Computed values

| crystal | symmetry | method | remark | energy of mixing from Na3LaAs2 and Na3LuAs2 in the P-3m1 structure [meV/atom] |
|---|---|---|---|---|
| Na₆LaLuAs₄ | C2/m, no. 12 | OFR2 | doubtful: it includes the strain energy of another functional's geometry | 10.25 |